DFT results

Formula & Symmetry & System & Functional & Remark & Result \\
\hline
rhombohedral calcium selenide CaSe & R$\bar{3}$m & (01$\bar{1}$8) facet & r2SCAN meta-GGA & - & surface energy γ 0.63 J/m2 \\
tetragonal BiAsO$_{4}$ & I4$_{1}$/amd & - & DD-RSH-CAM with spin-orbit coupling & - & calculated band gap 5.09 eV \\
tetragonal KLi$_{2}$SbTe$_{4}$ & I$\bar{4}$2m & (213) facet & r2SCAN+rVV10 & may be polar & surface energy γ 0.36 J/m2 \\
hexagonal hafnium tantalum molybdenum carbide Hf$_{3}$TaMo$_{4}$C$_{8}$ & P6$_{3}$/mmc & compare: mixture & DFT-LDA & - & LDA equilibrium volume 10.65 Å³/atom; E$_{f}$ (LDA) -0.578 eV atom⁻¹ \\
AlIrCl6 & Fdd2 & - & r2SCAN+rVV10 & - & D$_{calc}$ 4.10 g/cm^3; formation energy ΔE$_{cp}$ relative to the most competing phases -8 meV atom⁻¹; E$_{coh}$ per atom 3.70 eV atom⁻¹ \\
monoclinic Mg$_{3}$Te$_{2}$Se & Cc & - & r2SCAN+rVV10 & - & energy separation to the next conduction band at the CBM 0.97 eV; minimum energy spacing between the highest and second-highest valence bands near the band edge 0.00 eV; effective hole mass m$_{h}$* along the direction of smallest mass 0.61 m_e; highest hole effective mass in any crystal direction 2.93 m_e; splitting between the spin-up and spin-down valence band maxima 0.00 eV; VB1–VB2 splitting at the VBM 0.07 eV \\
TbYPt₆ & #225 & (110) facet & r2SCAN+rVV10 & - & WF 4.33 eV \\
MoGeSi & Cmcm & - & r2SCAN meta-GGA & - & cell volume per atom 14.2 Å³/atom \\